First-principles data

[r²SCAN with HSE06 band edges] ordered Ga₀.₁₂₅Al₀.₈₇₅N in Cm, hydrogen incorporated on the nitrogen sublattice (H_N), an ordered alloy, on the 4b site with 3 Al + 1 Ga neighbours at a mean 1.90 Å, with the pure elements as reservoirs (remark: not checked against measurements): formation energy (E_F = E_g/2) = 4.87 eV, thermodynamically stable charge state at E_F = E_VBM + E_g/2 = 2 e
[rev-vdW-DF2 with HSE06 band edges] bixbyite In2O3 in Ia-3, interstitial Li, with the pure elements as reservoirs (remark: a lower state may be missing; not checked against measurements): formation energy (E_F = E_g/2) = -2.38 eV, thermodynamically stable charge state at E_F = E_VBM + E_g/2 = 1 e
[rev-vdW-DF2 with HSE06 band edges] wurtzite InN in P63mc, Mo on In's site, with the pure elements as reservoirs (remark: an unsure finite-size correction; not checked against measurements): formation energy (E_F = E_g/2) = -3.03 eV, thermodynamically stable charge state at E_F = E_VBM + E_g/2 = 3 e
[rev-vdW-DF2 with HSE06 band edges] zircon-type HfSiO₄, zinc interstitial defect (Znᵢ), with the pure elements as reservoirs (remark: a lower state may be missing; not checked against measurements): formation energy (E_F = E_g/2) = 3.54 eV, thermodynamically stable charge state at E_F = E_VBM + E_g/2 = 2 e
[rev-vdW-DF2 with HSE06 band edges] ordered Hf₀.₅Zr₀.₅O₂ in P-1, gadolinium incorporated on the hafnium sublattice (Gd_Hf), an ordered alloy, with the pure elements as reservoirs (remark: the guest's 4f shell is frozen; not checked against measurements): formation energy (E_F = E_g/2) = 1.31 eV, thermodynamically stable charge state at E_F = E_VBM + E_g/2 = -1 e
[rev-vdW-DF2 with HSE06 band edges] β-Ga2O3 in C2/m, C on Ga's site, on the 4i site with 4 O neighbours at a mean 1.85 Å, with the pure elements as reservoirs (remark: not checked against measurements): formation energy (E_F = E_g/2) = 2.72 eV, thermodynamically stable charge state at E_F = E_VBM + E_g/2 = 1 e
[r²SCAN with HSE06 band edges] ferroelectric LiTaO₃, zinc incorporated on the lithium sublattice (Zn_Li), with the pure elements as reservoirs (remark: not checked against measurements): formation energy (E_F = E_g/2) = 1.15 eV, thermodynamically stable charge state at E_F = E_VBM + E_g/2 = 1 e
[rev-vdW-DF2 with HSE06 band edges] ZnInGaO₄ in R3m, germanium incorporated on the indium sublattice (Ge_In), with the pure elements as reservoirs (remark: not checked against measurements): formation energy (E_F = E_g/2) = -0.71 eV, thermodynamically stable charge state at E_F = E_VBM + E_g/2 = 1 e
[hybrid DFT (HSE06)] ZB InP, silicon interstitial defect (Siᵢ), with the pure elements as reservoirs (remark: a lower state may be missing; not checked against measurements): formation energy (E_F = E_g/2) = 2.94 eV, thermodynamically stable charge state at E_F = E_VBM + E_g/2 = 2 e, energy of formation for net charge +2 with the electron chemical potential at the VBM = 1.52 eV
[hybrid DFT (HSE06)] bixbyite Dy₂O₃, tungsten interstitial defect (Wᵢ), with the pure elements as reservoirs (remark: a lower state may be missing; a hybrid suits this metal reservoir poorly; the guest's 4f shell is frozen; not checked against measurements): formation energy (E_F = E_g/2) = 4.27 eV, thermodynamically stable charge state at E_F = E_VBM + E_g/2 = 3 e, energy of formation for net charge +5 with the electron chemical potential at the VBM = -7.68 eV, energy of formation for net charge +4 with the electron chemical potential at the VBM = -5.87 eV, energy of formation for net charge +3 with the electron chemical potential at the VBM = -3.94 eV, energy of formation for net charge +2 with the electron chemical potential at the VBM = -0.80 eV
[r²SCAN with HSE06 band edges] cubic BN, aluminum incorporated on the boron sublattice (Al_B), with the pure elements as reservoirs (remark: not checked against measurements): formation energy (E_F = E_g/2) = 2.34 eV, thermodynamically stable charge state at E_F = E_VBM + E_g/2 = 0.00 e
[r²SCAN+rVV10 with HSE06 band edges] orthorhombic GeSe, tantalum incorporated on the germanium sublattice (Ta_Ge), with the pure elements as reservoirs (remark: not checked against measurements): formation energy (E_F = E_g/2) = 1.10 eV, thermodynamically stable charge state at E_F = E_VBM + E_g/2 = 0.00 e
[hybrid DFT (HSE06)] 3C-SiC in F-43m, palladium incorporated on the silicon sublattice (Pd_Si), with the pure elements as reservoirs (remark: a hybrid suits this metal reservoir poorly; not checked against measurements): formation energy (E_F = E_g/2) = 5.63 eV, thermodynamically stable charge state at E_F = E_VBM + E_g/2 = 0.00 e, energy of formation for net charge +2 with the electron chemical potential at the VBM = 4.11 eV, energy of formation for net charge +1 with the electron chemical potential at the VBM = 4.61 eV, energy of formation for net charge 0 with the electron chemical potential at the VBM = 5.63 eV, energy of formation for net charge -1 with the electron chemical potential at the VBM = 7.17 eV
[hybrid DFT (HSE06)] alpha-GeTe in R3m, manganese incorporated on the germanium sublattice (Mn_Ge), with the pure elements as reservoirs (remark: a hybrid suits this metal reservoir poorly; not checked against measurements): formation energy (E_F = E_g/2) = -1.55 eV, thermodynamically stable charge state at E_F = E_VBM + E_g/2 = 0.00 e, energy of formation for net charge 0 with the electron chemical potential at the VBM = -1.55 eV
[hybrid DFT (HSE06)] C in Fd-3m, Si on C's site, with the pure elements as reservoirs (remark: not checked against measurements): formation energy (E_F = E_g/2) = 4.14 eV, thermodynamically stable charge state at E_F = E_VBM + E_g/2 = 0.00 e, energy of formation for net charge 0 with the electron chemical potential at the VBM = 4.14 eV
[hybrid DFT (HSE06)] 2H-MoS₂, hydrogen interstitial defect (Hᵢ), with the pure elements as reservoirs (remark: not checked against measurements): formation energy (E_F = E_g/2) = 1.37 eV, thermodynamically stable charge state at E_F = E_VBM + E_g/2 = 1 e, energy of formation for net charge +1 with the electron chemical potential at the VBM = 0.64 eV, energy of formation for net charge 0 with the electron chemical potential at the VBM = 1.60 eV, energy of formation for net charge -1 with the electron chemical potential at the VBM = 2.78 eV
[r²SCAN+rVV10 with HSE06 band edges] 2H-WSe₂, fluorine interstitial defect (Fᵢ), with the pure elements as reservoirs (remark: a lower state may be missing; not checked against measurements): formation energy (E_F = E_g/2) = -1.43 eV, thermodynamically stable charge state at E_F = E_VBM + E_g/2 = -1 e
[rev-vdW-DF2 with HSE06 band edges] ordered Ge₀.₂₅Si₀.₇₅ in P-4m2, arsenic incorporated on the silicon sublattice (As_Si), an ordered alloy, on the 2g site with 2 Si + 2 Ge neighbours at a mean 2.38 Å, with the pure elements as reservoirs (remark: not checked against measurements): formation energy (E_F = E_g/2) = 0.18 eV, thermodynamically stable charge state at E_F = E_VBM + E_g/2 = 1 e
[rev-vdW-DF2 with HSE06 band edges] orthorhombic Ta₃N₅, chromium incorporated on the tantalum sublattice (Cr_Ta), on the 8f site with 6 N neighbours at a mean 2.09 Å, with the pure elements as reservoirs (remark: not checked against measurements): formation energy (E_F = E_g/2) = 3.28 eV, thermodynamically stable charge state at E_F = E_VBM + E_g/2 = 0.00 e
[r²SCAN+rVV10 with HSE06 band edges] zincblende InAs, titanium incorporated on the indium sublattice (Ti_In), with the pure elements as reservoirs (remark: not checked against measurements): formation energy (E_F = E_g/2) = -0.24 eV, thermodynamically stable charge state at E_F = E_VBM + E_g/2 = 1 e
[rev-vdW-DF2 with HSE06 band edges] cubic SrTiO3 in Pm-3m, Hf on Ti's site, with the pure elements as reservoirs (remark: not checked against measurements): formation energy (E_F = E_g/2) = -0.44 eV, thermodynamically stable charge state at E_F = E_VBM + E_g/2 = 0.00 e
[hybrid DFT (HSE06)] wurtzite ZnO in P63mc, Al on Zn's site, with the pure elements as reservoirs (remark: not checked against measurements): formation energy (E_F = E_g/2) = -4.58 eV, thermodynamically stable charge state at E_F = E_VBM + E_g/2 = 1 e, energy of formation for net charge +1 with the electron chemical potential at the VBM = -5.86 eV
[r²SCAN with HSE06 band edges] Zn₂SnO₄ in P4₁22, gallium incorporated on the zinc sublattice (Ga_Zn), on the 4a site with 6 O neighbours at a mean 2.13 Å, with the pure elements as reservoirs (remark: not checked against measurements): formation energy (E_F = E_g/2) = -1.95 eV, thermodynamically stable charge state at E_F = E_VBM + E_g/2 = 1 e
[rev-vdW-DF2 with HSE06 band edges] wurtzite CdSe in P63mc, interstitial Cl, with the pure elements as reservoirs (remark: a lower state may be missing; the guest may have taken a host atom's site; not checked against measurements): formation energy (E_F = E_g/2) = 0.32 eV, thermodynamically stable charge state at E_F = E_VBM + E_g/2 = 1 e